HSE gives a missing Si atom complexed with Si-site P in zircon (ZrSiO<sub>4</sub>) (charge 0, spin 1/2, about Cs symmetry, nucleus: Zr with 8 O at 2.11 to 2.26 Å, 2.15 Å from the atom with the most spin) an e²qQ/h (⁹¹Zr) of -22.6 MHz, a quadrupolar asymmetry parameter η<sub>Q</sub> of 0.24, a spin-up minus spin-down electron count in the atom's Voronoi cell of -0.018 electrons, a N<sub>s</sub>↑ − N<sub>s</sub>↓ in the atom's PAW sphere of -0.002 electrons, an integrated p spin density inside the atomic PAW sphere of -0.001 electrons and a d contribution to the site's PAW-sphere spin magnetisation of -0.015 electrons.

DD-PBE0 on HSE06 geometries predicts that Zr-site Nb complexed with Zr-site Hf in monoclinic zirconium oxide (charge -1, spin 1, about C1 symmetry, nucleus: Zr with 7 O at 2.07 to 2.26 Å, 3.43 Å from the atom with the most spin) (remark: not checked against measurements) has an e²qQ/h (⁹¹Zr) of -20.6 MHz.

PBEsol on HSE06 geometries gives Sc on Hf's site next to interstitial H in HfZrO4 (Pc) (polar orthorhombic phase, Hf and Zr in alternate (001) planes, charge +1, spin 1/2, about C1 symmetry, nucleus: Zr with 7 O at 2.02 to 2.28 Å, 2.28 Å from the atom with the most spin) an e²qQ/h (⁹¹Zr) of -30.7 MHz and a spin-up minus spin-down electron count in the atom's Voronoi cell of -0.007 electrons.